Calculations on the aqueous cleavage of the Si-O bond of Si(OH)3-OAl(OH)3⁻ (a cluster model of a silicate of Al) by H3PO4 (3 further explicit waters, etchant at 1 mol/L, associative path) with ωB97M-V/SMD//B3LYP-D4 (remark: this method missed its lab check; the change with temperature is unreliable; the metal has fewer neighbors than in many solids, so may react far more easily than its film; the metal may hold too few waters; forms with a further bridge, which can be much lower, were left out) yield a Gibbs energy of activation at 80 °C taken as the largest increase from the reactants or any preceding minimum of 72.0 kJ/mol, a common logarithm of the transition-state theory (TST) rate per bond per second in 1 molar etchant at 80 °C of 2.2, a Gibbs energy of activation at 160 °C taken as the largest increase from the reactants or any preceding minimum of 87.3 kJ/mol and a common logarithm of the transition-state theory (TST) rate per bond per second in 1 molar etchant at 160 °C of 2.4. Calculations on RhO(hfac)* on Rh(111) (hfac: hexafluoroacetylacetonate) with rev-vdW-DF2 yield a shortest Rh_ads–Rh_surf distance of 2.53 Å, a nearest-neighbour O_ads–Rh_surf distance of 2.02 Å, a nearest-neighbour C_ads–Rh_surf distance of 2.17 Å, a longest Rh-O bond length in the adsorbate of 2.10 Å, a longest O-C bond length in the adsorbate of 1.39 Å and a longest C–C bond in the adsorbed species of 1.55 Å. With HSE06 on r2SCAN geometries, we obtain for a Ga atom (bonded to 4 O at 1.82 to 2.00 Å) in amorphous Ga2O3 (defect-free, quenched sample 4) (remark: such values missed their lab check; a learned potential made the glass) a ⁷¹Ga quadrupole coupling C_Q (eQV_zz/h) of 26.8 MHz. With PBEsol on rescaled r2SCAN geometries, we obtain for a free-standing 2.1 nm diameter [111] nanowire of Al [Fm-3m] (151 atoms per repeat, 300 K, current along the wire) (remark: not checked against measurements; the k-mesh may miscount a channel) a ballistic electrical conductance for a chemical potential shift of -0.2 eV of 28.9 G₀, a ballistic electrical conductance for a chemical potential shift of -0.1 eV of 31.6 G₀, a ballistic electrical conductance for a chemical potential shift of +0.1 eV of 33.4 G₀ and a ballistic electrical conductance for a chemical potential shift of +0.2 eV of 31.0 G₀.